Simulation summary

DFT (r2SCAN) gives MoSi2-type Zr2Pd a Debye temperature from elastic constants of 310.6 K.

DFT (PBEsol) gives MgGa2GeN4 [No. 121] a Debye temperature from elastic constants of 619.5 K.

DFT (PBEsol) predicts that Y2RhCdAl4 [No. 38] has a Debye temperature from elastic constants of 399.5 K.

DFT (PBEsol) gives InAlPSb [No. 8] a Debye temperature from elastic constants of 285.8 K.

DFT (PBEsol) predicts that RbLiMg3O4 [No. 8] has a Debye temperature from elastic constants of 526.2 K.

DFT (PBEsol) predicts that ZrSi2O6 [No. 162] has a Debye temperature from elastic constants of 858.4 K.

DFT (PBEsol) gives CdSc4P4S [R3m] a Debye temperature from elastic constants of 199.7 K.

DFT (PBEsol) predicts that NbW2Mo [Fm-3m] has a Debye temperature from elastic constants of 386.2 K.

PET-MAD-S 1.6 (machine-learned potential) gives Ag4Ti2SeSTe4 [No. 8] a Debye temperature from elastic constants of 131.8 K.

DFT (PBEsol) predicts that CaMgTe2 [No. 166] has a Debye temperature from elastic constants of 259.0 K.

DFT (LDA) predicts that Sn3PbSi2 [No. 44] has a Debye temperature from elastic constants of 254.0 K.

DFT (PBEsol) gives Be2GeSiP4 [No. 82] a Debye temperature from elastic constants of 611.1 K.

DFT (PBEsol) gives RbCu3TeSe [No. 156] a Debye temperature from elastic constants of 157.2 K.

vdW-DF3-opt2 predicts that NaMg2InSe2S2 [Fmm2] has a Debye temperature from elastic constants of 219.4 K.

hybrid DFT (HSE06) gives PbGe5 [No. 44] a Debye temperature from elastic constants of 292.9 K.

DFT (PBEsol) gives CuAg [No. 187] a Debye temperature from elastic constants of 283.0 K.

hybrid DFT (HSE06) gives Ca2SiO4 [No. 70] a Debye temperature from elastic constants of 560.1 K.

DFT (PBEsol) predicts that Cu2AgVTe4 [No. 111] has a Debye temperature from elastic constants of 175.4 K and a hole conductivity effective mass (directional harmonic mean) of 0.397 mₑ.

DFT (PBEsol) predicts that Ti2ZrZn [P4mm] has a Debye temperature from elastic constants of 344.0 K.

DFT (PBEsol) predicts that TaTi3C2Si2 [No. 25] has a Debye temperature from elastic constants of 381.4 K.

DFT (r2SCAN) predicts that ScZrIn [No. 107] has a Debye temperature from elastic constants of 300.9 K.

DFT (LDA) predicts that ScSn2 [No. 63] has a Debye temperature from elastic constants of 300.6 K.

DFT (PBEsol) gives Ti2NiAg [No. 99] a Debye temperature from elastic constants of 383.1 K.

PET-OMat-S (machine-learned potential) predicts that Ga3Al2AsP4 [No. 44] has a Debye temperature from elastic constants of 430.4 K.

MACE-MPA-0 (machine-learned potential) gives Ba2SrLa4O9 [R3] a Debye temperature from elastic constants of 281.1 K.

rVV10 predicts that SrPb2O2I2 [C2/m] has a Debye temperature from elastic constants of 152.9 K.

hybrid DFT (HSE06) gives Ti4CoPd [Cmmm] a Debye temperature from elastic constants of 439.0 K.

DFT (PBEsol) predicts that Li2InAlTe4 [No. 82] has a Debye temperature from elastic constants of 169.1 K.

hybrid DFT (HSE06) gives FrPtH [No. 63] a Debye temperature from elastic constants of 103.8 K.

PET-MAD-S 1.6 (machine-learned potential) predicts that CsAuZnTe2 [No. 67] has a Debye temperature from elastic constants of 113.8 K.

DFT (PBEsol) gives V2PtC [No. 160] a Debye temperature from elastic constants of 498.3 K.

DFT (PBEsol) gives Mg2CdZnTe4 [No. 115] a Debye temperature from elastic constants of 182.7 K.